{"formula": "CuBiSeTe", "case": "neutral antisite Se on the Te sublattice (SeTe) in a sheet, supercell size: 32 atoms", "xc": "HSE", "electron affinity [eV]": 4.61}
{"formula": "cubic Co₄InO₈(001)", "sg": "F4̄3m, No. 216", "case": "slab thickness = 4.1 Å", "xc": "r²SCAN", "electron affinity [eV]": 5.76}